According to DFT-r2SCAN, the (110) surface plane of Zr3RuO (#63) (t_film = 6.3 Å) has a density of states N(E) averaged over approximately E_F ± 0.2 eV of 0.403 states/eV per atom.